1. amorphous hydrogenated silicon carbide (a-SiC:H) containing 42 at.% hydrogen (Si<sub>40</sub>C<sub>44</sub>H<sub>60</sub> model), reaction Si-Si + H2S → Si-SH + H-Si of one molecule with one Si-Si bond, at one 2.47 Å bond picked as typical, with the attacked Si bonded to 3 C and 1 Si, and the leaving Si to 3 C and 1 Si at angles of 101°, 110° and 119° to the bond, before the molecule comes: r²SCAN+rVV10 (remark: the glass is a bond-switching model) Bader charge of the attacked Si 2.02 e, Bader charge of the leaving Si 1.96 e
2. a-Si:H supercell of composition H<sub>12</sub>Si<sub>108</sub> (hydrogen atomic fraction 10%), reaction Si-H + NH3 → Si-NH2 + H2 of one molecule with one Si-H bond, at one 1.51 Å bond picked for a low product, with the attacked Si bonded to 1 H and 3 Si, and the leaving H to 1 Si, at the transition state: r²SCAN+rVV10 (remark: a learned potential made the glass; the highest of 2 saddles) Bader charge of the attacked Si 0.31 e, Bader charge of the leaving H -0.43 e, Bader charge of the molecule's N -1.48 e, Bader charge of the transferred H 0.35 e